DFT results

LiAg$_2$NbSe$_4$ in P$\bar{4}$2m, no. 111
functional: vdW-DF3-opt1
ΔH$_f$: -0.57 eV per atom

Ag2CdGeSe4 in I-4
functional: r²SCAN
minimum optical phonon frequency ω$_{min}$ at the Γ point (imaginary modes negative): 16.59 cm-1

Na2CaSnCl6 in R3
functional: r2SCAN+rVV10
conduction-band effective mass: 1.46 m_0

Nb$_6$RuSn in Pm$\bar{3}$, no. 200
functional: optB88-vdW
density of states N(E) averaged over approximately E$_F$ ± 0.2 eV: 0.912 states/eV per atom